First-principles data

AuPd₂RhMg₄ (R3̄m, rhombohedral) by r2SCAN → shortest Mg–Rh distance 2.67 angstrom, shortest Mg–Pd distance 2.69 angstrom, shortest Mg–Au distance 2.76 angstrom
Nb₃IrTe₆ (P6₃22, hexagonal) by r2SCAN → shortest Ir–Te distance 2.70 angstrom, shortest Nb–Te distance 2.79 angstrom
Ga₅CrHf (P4/mmm, tetragonal) by r2SCAN → shortest Cr–Ga distance 2.52 angstrom, shortest Hf–Ga distance 2.86 angstrom
PuHI (P4/nmm, tetragonal) by r2SCAN+rVV10 → shortest Pu–H distance 2.36 angstrom, shortest H–I distance 3.25 angstrom
SnTi₃H (Pm3̄m, cubic) by r2SCAN → shortest Ti–H distance 2.08 angstrom, shortest Ti–Sn distance 2.95 angstrom
Th2Mn2Si2C (C2/m) by r2SCAN → shortest Mn–C distance 1.92 angstrom, shortest Mn–Si distance 2.48 angstrom, shortest Th–C distance 2.67 angstrom
K₅CsAt₆ (C2/m, monoclinic) by r2SCAN+rVV10 → shortest K–At distance 3.51 angstrom, shortest Cs–At distance 3.80 angstrom
Ti4Fe8GeSi3 (R-3m) by r2SCAN → shortest Ti–Fe distance 2.42 angstrom, shortest Fe–Si distance 2.44 angstrom, shortest Fe–Ge distance 2.47 angstrom
V₂ZnO₄ (P1, triclinic) by r2SCAN+U → shortest V–O distance 1.90 angstrom, shortest Zn–O distance 1.94 angstrom
RaHg4F12 (Im-3m) by r2SCAN → shortest Hg–F distance 2.21 angstrom, shortest Ra–F distance 2.89 angstrom
Sn₂AuSr₆ (P2₁/c, monoclinic) by r2SCAN → shortest Sr–Au distance 3.04 angstrom, shortest Sr–Sn distance 3.41 angstrom
GaFeRh₂ (P4/mmm, tetragonal) by r2SCAN → shortest Rh–Ga distance 2.59 angstrom, shortest Rh–Fe distance 2.60 angstrom
C₈H₄Br₆ (C2/c, monoclinic) by r2SCAN+rVV10 → shortest C–H distance 1.08 angstrom, smallest carbon–carbon separation d_min 1.38 angstrom, shortest C–Br distance 1.95 angstrom
GaNiPt₂ (I4/mmm, tetragonal) by r2SCAN → shortest Pt–Ga distance 2.65 angstrom, shortest Pt–Ni distance 2.65 angstrom
InRuLa₅ (P4/mmm, tetragonal) by r2SCAN → shortest La–Ru distance 3.02 angstrom, smallest lanthanum–lanthanum separation d_min 3.29 angstrom, shortest La–In distance 3.59 angstrom
NiPd4Al (Cmmm) by r2SCAN → shortest Ni–Pd distance 2.57 angstrom, shortest Pd–Al distance 2.57 angstrom
W₂Cr₃Mn₃O₁₆ (P1, triclinic) by r2SCAN+U → shortest W–O distance 1.84 angstrom, shortest Mn–O distance 1.86 angstrom, shortest Cr–O distance 1.94 angstrom
RbUTaS6 (P312) by r2SCAN+rVV10 → shortest Ta–S distance 2.44 angstrom, shortest U–S distance 2.54 angstrom, shortest Rb–S distance 3.30 angstrom
NiTeS (Pmn21) by r2SCAN → shortest Ni–S distance 2.45 angstrom, shortest Te–S distance 2.47 angstrom
Ba2Ag3Au4In (P-4m2) by r2SCAN → shortest Ag–Au distance 2.70 angstrom, shortest Au–In distance 2.79 angstrom, shortest Ba–Au distance 3.53 angstrom
Ho2CF2 (P-3m1) by r2SCAN → shortest Ho–F distance 2.36 angstrom, shortest Ho–C distance 2.49 angstrom
AuBa₄ (Cm, monoclinic) by r2SCAN → shortest Ba–Au distance 3.40 angstrom
AsTe3 (R-3m) by r2SCAN+rVV10 → shortest As–Te distance 2.95 angstrom, smallest tellurium–tellurium separation d_min 3.17 angstrom
BiPd₆Se (R3̄m, rhombohedral) by r2SCAN → shortest Pd–Se distance 2.56 angstrom, smallest palladium–palladium separation d_min 2.70 angstrom, shortest Pd–Bi distance 2.86 angstrom